compound; system; functional; remark; result
low-density a-InGaZnO4 model with ρ = 5.53 g·cm⁻³; "Ga atom (bonded to 4 O; 3.38 Å from the defect) at interstitial H (charge +1; as a hydroxyl; nearest metals Ga at 2.3 Å, Ga at 2.3 Å, Zn at 2.5 Å, In at 2.9 Å and In at 3.0 Å)"; HSE06 on r2SCAN geometries; "such values missed their lab check; a learned potential made the glass; includes a lasting rearrangement of the glass"; quadrupole coupling C_Q of ⁷¹Ga 38.8 MHz
wurtzite gallium mononitride; nickel interstitial defect, most favourable atomic arrangement for each defect charge; DFT-r2SCAN; not checked against measurements; "relaxation volume (charge +2, Fermi level at the valence band top) 10.5 Å³; relaxation volume (charge +2, Fermi level at the conduction band bottom) 22.0 Å³; slope of the formation energy with tensile biaxial strain in the (001) plane (charge +2, Fermi level at the valence band top) -293 meV/%; slope of the formation energy with tensile strain under uniaxial stress along [100] (charge +2, Fermi level at the valence band top) -99 meV/%"
ferroelectric orthorhombic (Pca2_1) HfO2(001) sandwiched between short-circuited Si-terminated WSi2(001) electrodes; 8 cation planes thick, tetragonal WSi2 strained to fit the film, abrupt single-domain model, polarization counted from cubic fluorite; PBEsol with a finer k-mesh on r2SCAN+rVV10 geometries; "the same calculation in r2SCAN+rVV10 missed its lab check; includes any change in the interface's bonding"; change in the electron barrier on polarization switching (pointing away from the electrode minus toward it) -0.62 eV
hydroxylated alpha-Al2O3 (0001) surface with 15.3 bridging OH groups per square nanometre; "reaction O-SiMe3* + H2O → O-H* + SiMe3(OH) (inhibitor's displacement; following O-H* + SiMe3(NMe2) → O-SiMe3* + HNMe2; the grafted Si is bonded to one O of the surface), 1.37 nm² slab cell"; r2SCAN+rVV10; "other bonds change too; the saddle covers only part of the step"; "Bader charge of the reacting Si atom at the transition state 3.01 e; Bader charge of the reacting H atom at the transition state 0.63 e"
reaction AlH(OH)2(g) → Al(OH)2(g) + H(g); -; CCSD(T)//ωB97X-D3(BJ); not checked against measurements; bond dissociation energy at 0 K 3.67 eV
amorphous 4:1:1 indium-gallium-zinc oxide; "In atom (bonded to 6 O; 3.99 Å from the defect) at an O vacancy holding one H (charge +1; as H on metal; the missing O was bonded to 3 In and 1 Zn; nearest metals In at 2.0 Å, In at 2.2 Å, Zn at 2.3 Å, In at 2.4 Å and Zn at 3.2 Å)"; DFT-r2SCAN; "not checked against measurements; a learned potential made the glass; without the cell's charged background, about 0.2 eV higher per unit of positive charge; with the core hole its sign may differ"; "initial-state In 1s binding-energy shift (relative to its element's mean in the defect-free film) -0.06 eV; initial-state In 1s binding-energy shift (relative to the same atom without the defect) 0.09 eV"
tetragonal (P42/nmc) ZrO2 with Tm on 12.5% of the cation sites and compensating vacancies on 3.12% of the O sites; stress-free, one quasi-random Zr28Tm4O62 cell; r2SCAN+rVV10; -; volume per cation site 33.73 Å³
reaction 3/2 MoSi2(s) + Mo(N(CH3)2)4(g) → Si3N4(s) + 5/2 MoC(s) + H2(g) + 11/2 CH4(g); -; optB88-vdW//rev-vdW-DF2; this method missed its lab check, putting depositions too far uphill; "electronic reaction energy -11.18 eV; reaction free energy with each gas at 1 bar (200 °C) -14.71 eV; reaction free energy with each gas at 1 bar (300 °C) -15.30 eV; reaction free energy with each gas at 1 bar (400 °C) -15.88 eV"